## L12 Fe3Pt (Pm-3m)
r²SCAN results
net magnetic moment: 2.35 μB/atom
experiment: saturation moment per atom = 2.2 μB (Cu3Au (L1_2) type, ordered, extrapolated to 0 K, magnetization)

## Mn3Al2Si3O12 (Ia-3d)
revTPSS results
net magnetic moment: 0.75 μB/atom

## Heusler Ni2VSn (Fm-3m)
PBE+D3 results
remark: in its own antiferromagnetic order
net magnetic moment: 0.00 μB/atom

## cubic Laves phase ZrCo2
B3LYP results
remark: in its own antiferromagnetic order
net magnetic moment: 0.00 μB/atom

## Cr2GaC (P63/mmc)
RPBE results
remark: in its own antiferromagnetic order
net magnetic moment: 0.00 μB/atom

## cubic CoSe2 (Pa-3)
AM05 results
net magnetic moment: 0.00 μB/atom

## VMoO5 (P4/n)
RPBE results
remark: in its own antiferromagnetic order
net magnetic moment: 0.00 μB/atom

## orthoferrite SmFeO3 (Pnma)
revPBE+D3 results
remark: in its own antiferromagnetic order; 4f moments left out
net magnetic moment: 0.00 μB/atom
experiment: saturation moment per atom = 0.0082 μB (orthoferrite, in a saturating field, weak ferromagnetic moment of canted antiferromagnet)